DFT results

Q: What does r2SCAN meta-GGA give for monoclinic Ge2Ni4PtSiTi4 [Pm] (remark: doubtful: it includes the strain energy of another functional's geometry)?
A: The energy of mixing ΔE_mix (reference states: Ti2Ni2GeSi and Ti2Ni2GePt, both in space group Pmn21) is 2.950 meV per atom.